DFT results

[r2SCANh] Hg8Cd3RuTe12 [P1]: volume = 34.5 Å³/atom
[r²SCAN] Mn3Al2B2 [Cmmm]: density = 5.22 g/cm³, energy above competing phases = 33 meV/atom, cohesive energy = 4.53 eV/atom, states at Fermi level = 0.38 per eV per atom
[LDA] Ir3Si2 [P-3m1, #164]: shear modulus = 116 GPa, Young's modulus = 307 GPa
[HSE06 with spin-orbit coupling] Cd4TeSe3 [Pmm2, #25]: excess of the least direct gap over the band gap by HSE06 with spin-orbit coupling = 0.00 eV, narrowing of HSE06's band gap by spin-orbit coupling = 0.15 eV
[r²SCAN] Ba2Rh3 [Cmce, #64] (remark: another defect is cheaper): energy of the cheapest swap of two unlike atoms = 3.09 eV
[HSE06+D3] Ca3CdO4 [Cmmm, #65]: formation energy = -2.69 eV/atom
[r²SCAN] Cd4TeS3 [R3m, #160]: formation energy = -0.71 eV/atom
[the study of doping limits (r2SCAN, against HSE06's band edges)] Y3ScO6 [Ia-3, #206]: n-type doping limit below the conduction-band bottom = -0.11 eV, p-type doping limit above the valence-band top = 0.71 eV
[r²SCAN] FeCo8 [I4/mmm, #139]: formation energy = -0.01 eV/atom
[r2SCAN+rVV10] PbSnTe2 [R-3m, #166]: calculated least direct gap = 0.52 eV
[r2SCANh] CaNiSi2O6 clinopyroxene: formation energy = -2.88 eV/atom
[G0W0 from r2SCAN, before the exciton] Ba3Si6O12N2 [P-3, #147]: calculated band gap by G0W0, before the exciton = 7.57 eV
[r²SCAN] Bi6WO12 [R-3, #148], neutral Bi vacancy, under bismuth-rich conditions: formation energy = 5.13 eV
[r²SCAN] HgZn2O3 [Fdd2, #43], interstitial B atom: binding energy of one added B atom = 2.79 eV, volume that one added B atom takes up = 14.0 Å³, change of the cell's net moment with one B atom added = 0.00 μB
[r2SCAN+rVV10] magnesium monosulfide (MgS) [F-43m, #216]: formation energy = -1.65 eV/atom [lab value: MgS (Fm-3m): formation enthalpy -347 kJ/mol (298 K)]
[r²SCAN] ScZr2Ga2 [P4/mbm]: volume = 20.0 Å³/atom
[r2SCAN+rVV10] Nb2PdTe6 [C2/m, #12]: bulk modulus = 41 GPa
[HSE06] Ta2Ni3S8 [Pbam, #55]: calculated least direct gap = 1.18 eV, calculated band gap with spin-orbit coupling = 1.03 eV
[r2SCAN+rVV10] Hf4RhCu [Cmmm, #65]: magnetic moment = 0.00 μB/atom
[HSE06+D3] MgPd7Se16O40 [P-1, #2]: magnetic moment = 0.00 μB/atom
[a search for hops corrected in HSE06 (with a learned potential, which alone relaxed some or all structures)] Ruddlesden-Popper Ba2SnO4 [I4/mmm], ion: Cu, by: interstitial, directions: 1 (remark: here with no correction for the supercell's size): migration barrier for interstitial Cu along the easiest path, by HSE06 = 0.598 eV
[PBEsol] trivanadium tetrasulfide (V3S4) [P63/m, #176]: shear modulus = 65 GPa, Young's modulus = 160 GPa
[r²SCAN] Na16Pt7SnH16F64 [C2/m, #12]: formation energy = -2.17 eV/atom
[r2SCAN+rVV10] Y2Mn2O7 [Fd-3m]: formation energy = -3.02 eV/atom
[HSE06] yttrium oxide carbodiimide (Y2O2(CN2)) [P-3m1, #164]: calculated band gap = 5.21 eV
[r²SCAN] Mn7GaN2 [Fm-3m, #225]: magnetic moment = 0.00 μB/atom [lab value: Mn3.5Ga0.5N (alloy, perovskite, Pm-3m): saturation moment per atom 0.143 μB (0 K)]
[r²SCAN] monoclinic double perovskite Sr2MnTeO6: largest atomic moment = 4.09 μB, magnetisation = 0.00 T, lead of parallel spins over the best other order = -51 meV per magnetic atom
[r²SCAN] Sr7Au5 [C2/m]: bulk modulus = 28 GPa
[r²SCAN] W2Al3Ge [P1, #1]: elongation of the equilibrium shape = 1.08, flatness of the equilibrium shape = 1.01, share of the equilibrium shape on its main form of face = 20 %, mean surface energy of the equilibrium shape = 1.958 J/m², formation energy of a 5 nm particle = 0.143 eV per atom, sphericity of the equilibrium shape = 0.94
[r2SCAN+rVV10] InGaBr4 [P2/c, #13]: magnetic moment = 0.00 μB/atom
[r²SCAN] Mg2RhCu3 [R-3m], (0001) surface: surface energy = 1.42 J/m2
[r²SCAN] Sr3WO6 [Cc], (10-1) surface: surface energy = 1.02 J/m2